r2SCAN+rVV10 predicts that Li<sub>6</sub>W<sub>2</sub>Te<sub>3</sub>Se<sub>4</sub> in C2 has a net magnetization of 0.00 μB per atom.
r²SCAN gives the (0001) facet of vanadium manganese silicide VMnSi<sub>4</sub> in P6<sub>4</sub>22 (non-spin-polarized) (remark: may be polar) a surface energy σ of 1.98 J m-2.
r²SCAN gives the Cu<sub>2</sub>GeSe<sub>2</sub>S(010) surface in Imm2 a surface energy σ of 0.29 J m-2.
r²SCAN gives KBC<sub>7</sub> in Pm a calculated density of 1.89 g/cm3, an E<sub>hull</sub> (compound itself excluded from the hull) of 23 meV atom⁻¹, a cohesive energy E<sub>c</sub> of 6.82 eV atom⁻¹ and a Fermi-level density of states of 0.04 per eV per atom.